Q: What does HSE06-D3(BJ)//r²SCAN+rVV10 give for the reaction O-Hf(NEt2)3* + NH3 → O-Hf(NH2)(NEt2)2* + HNEt2 (co-reactant's ligand exchange; following O-H* + Hf(NEt2)4 → O-Hf(NEt2)3* + HNEt2; the grafted Hf is bonded to one O and one OH of the surface) on α-cristobalite SiO$_{2}$(101) terminated by 4.9 non-geminal single silanol groups per nm² (slab model with a 1.63 nm² lateral cell) (remark: r2SCAN+rVV10 missed its lab check on barriers; a higher saddle may lie on the way; a lower path may exist)?
A: The activation energy from the adsorbed state is 1.11 eV, the transition state energy with respect to the isolated reactants is 0.45 eV and the reverse barrier from the adsorbed products is 0.53 eV.

Task: estimate the r²SCAN+rVV10 result for the etch step (*Ge)(*GeH)2GeH + NH3(g) → (*Ge)(*GeH)GeH(NH2) + *GeH2 (NH3 breaking the Ge-Ge chain bond) on Ge(110), with one H on each top Ge atom (1.36 nm² cell) (remark: this method missed its lab check on barriers).
Answer: activation energy from the adsorbed state 1.89 eV, barrier height relative to the separated reactants 1.72 eV, back-reaction barrier 0.53 eV and overall forward barrier (maximum energy rise between any two states in reaction order) 1.89 eV

Task: estimate the ωB97M-V//r²SCAN+rVV10 with a CCSD(T) cluster correction result for the reaction N-SiH2Cl* + H → N-SiHCl* + H2 (hydrogen abstraction by a radical; following N-H* + SiH2Cl2 → N-SiH2Cl* + HCl; the grafted Si is bonded to one NH of the surface) on beta-Si$_{3}$N$_{4}$ (0001) surface, 6.0 NH$_{2}$/nm² + 6.0 NH/nm² (slab model with a 1.50 nm² lateral cell) (remark: not checked against measurements).
Answer: activation energy from the adsorbed state 0.13 eV, transition state energy with respect to the isolated reactants 0.14 eV, reverse barrier from the adsorbed products 0.70 eV and energetic span of the reaction path, desorption included (largest rise from any state to a later one) 0.14 eV

Q: What does rev-vdW-DF2//r²SCAN+rVV10 give for the reaction CH3* + H* → CH4(g) (recombinative desorption) at neighbouring atoms of two dimers in one row (Ge-CH3 and Ge-H) on Si(001)-(2×1):H surface, apart from the reacting sites (slab model with a 2.36 nm² lateral cell) (remark: r2SCAN+rVV10 missed its lab check on barriers; a state with two lone dangling bonds may have a lower, spin-polarized form)?
A: The activation energy from the start of the reaction path is 2.28 eV and the reverse barrier from the adsorbed products is 1.19 eV.

Q: What does HSE06-D3(BJ)//r²SCAN+rVV10 give for the ligand transfer F* + SiHCl(CH3)2 → Cl* + SiHF(CH3)2, which hands Cl to a top Y atom (originally bonded to 8 F) on YF$_{3}$ (010) surface (periodic surface cell, 1.66 nm² in area) (remark: r2SCAN+rVV10 missed its lab check on barriers)?
A: The activation energy from the adsorbed state is 0.77 eV, the TS energy relative to separated reactants is 0.12 eV, the reverse barrier from the adsorbed products is 1.15 eV and the effective barrier including desorption, defined as the largest rise from any state to a later state is 0.77 eV.

Task: estimate the optB88-vdW//r²SCAN+rVV10 result for the reaction HfCl4 → HfCl3* + Cl* on clean (111) surface of copper (0.88 nm² of surface per supercell) (remark: r2SCAN+rVV10 missed its lab check on barriers).
Answer: activation barrier from the adsorbed state 0.08 eV and TS energy relative to separated reactants -0.70 eV

Task: estimate the optB88-vdW//r²SCAN+rVV10 result for the reaction OH* + aniline → NHPh* + H2O on H/O/TiN(111) with a full O layer on the next-layer N sites and an H:O ratio of 1:3, H sitting on O (0.93 nm² of surface per supercell) (remark: r2SCAN+rVV10 missed its lab check on barriers).
Answer: activation barrier from the adsorbed state 3.39 eV and TS energy relative to separated reactants 2.36 eV

Q: What does HSE06-D3(BJ)//r²SCAN+rVV10 give for the reaction C6H6N* + H* → aniline at a full inhibitor layer of aniline (bound by aniline + OH* → C6H6N* + H2O; 4.2 per nm²) on Cu$_{2}$O(100) surface bearing 5.6 bridging OH groups per nm², representing the native oxide of copper (1.43 nm² of surface per supercell) (remark: r2SCAN+rVV10 missed its lab check on layers' densities and losses; a higher saddle may lie on the way)?
A: The E$_{a}$ is 2.06 eV.

Q: What does rev-vdW-DF2//r²SCAN+rVV10 give for the ligand transfer F* + SnCl4 → Cl* + SnFCl3, which hands Cl to a top Al atom (originally bonded to 2 O and 2 F) on amorphous Al2O3 with 7.2 F per nm² (1.11 nm² cell) (remark: r2SCAN+rVV10 missed its lab check on barriers; a higher saddle may lie on the way; a lower path may exist; one patch of a glass that a learned potential made; the surface is metastable, as it has a lower form)?
A: The activation energy from the adsorbed state is 0.67 eV, the TS energy relative to separated reactants is 0.17 eV, the reverse barrier from the adsorbed products is 0.55 eV and the effective barrier including desorption, defined as the largest rise from any state to a later state is 1.07 eV.

Task: estimate the r²SCAN+rVV10 result for the reaction MoCl5 → MoCl4* + Cl* (dissociative adsorption) on uncovered Co(0001) surface (slab model with a 0.84 nm² lateral cell) (remark: this method missed its lab check on barriers; a higher saddle may lie on the way; a lower path may exist; the saddle covers only a later part of the step; the saddle may be that of another motion).
Answer: activation energy from the start of the reaction path 0.06 eV, transition state energy with respect to the isolated reactants -4.69 eV, reverse barrier height E$_{b}$,rev 0.29 eV and max(E$_{j}$ − E$_{i}$) over all states i and later states j of the reaction path 0.06 eV

Task: estimate the r²SCAN+rVV10 result for the reaction Si-H* + MoO2Br2 → Si-Br* + MoHO2Br on Si(100)-(2×1):H with one H per dimer atom (1.18 nm² of surface per supercell) (remark: this method missed its lab check on barriers).
Answer: activation barrier from the adsorbed state 1.03 eV and TS energy relative to separated reactants 0.57 eV

Q: What does rev-vdW-DF2 on r²SCAN+rVV10 geometries give for the reaction Si-CH3 + HF → Si-F + CH4 of one molecule with one Si-CH3 bond in porous carbon-doped oxide (SiCOH) with a methyl-to-silicon ratio of 2:3 (Si$_{27}$C$_{18}$O$_{45}$H$_{54}$ supercell) (bond with the minimum transition-state energy among those sampled) (remark: barely checked against measurements; the glass is a bond-switching model; probably about 0.2 eV too low, to judge by coupled cluster on molecules)?
A: The activation energy relative to the molecule's lowest-energy state next to the bond is 1.72 eV.

Task: estimate the HSE06-D3(BJ)//r²SCAN+rVV10 result for the reaction Cl* + H* → HCl(g) (recombinative desorption) at the two atoms of one dimer (Si-Cl and Si-H) on otherwise clean silicon (001) surface with 2×1 periodicity and a single antimony atom immediately below the reaction site (slab model with a 2.36 nm² lateral cell) (remark: r2SCAN+rVV10 missed its lab check on barriers; a lower path may exist; its electronic state is in doubt; no saddle was found).
Answer: E$_{a}$ 2.92 eV

Q: What does r²SCAN+rVV10 give for the reaction C5H5* → C5H4* + H* (ligand's decomposition on a metal; following CpH → C5H5* + H) on bare Ru(0001) (1.01 nm² cell)?
A: The E$_{a}$ is 0.91 eV and the reverse barrier height E$_{b}$,rev is 0.59 eV.

Task: estimate the rev-vdW-DF2//r²SCAN+rVV10 result for the reaction TiCl4 → TiCl3* + Cl* on OH-terminated amorphous HfO$_{2}$ (6.7 OH nm⁻²) (1.19 nm² of surface per supercell) (remark: r2SCAN+rVV10 missed its lab check on barriers; a lower path may exist; a proton moves first, over the path's highest saddle; includes a surface proton's move; one patch of a glass that a learned potential made; other bonds change too; the adsorbed molecule has a nearly broken bond).
Answer: activation barrier from the adsorbed state 0.59 eV

Q: What does optB88-vdW//r²SCAN+rVV10 give for the reaction MoO2(acac)2 → C10H13MoO6* + H* (by C-H scission; MoO2(acac)2 = bis(acetylacetonato)dioxomolybdenum) at a full inhibitor layer of bis(dimethylamino)dimethylsilane (bound by SiMe2(NMe2)2 → SiC6H17N2* + ½ H2; 2.0 per nm²) on clean (110) surface of molybdenum (1.54 nm² of surface per supercell) (remark: not checked against measurements; the adsorbed precursor is ionized, so this holds only at about one per cell; the inhibitors move aside, over an unknown barrier)?
A: The activation barrier from the adsorbed state is 1.04 eV.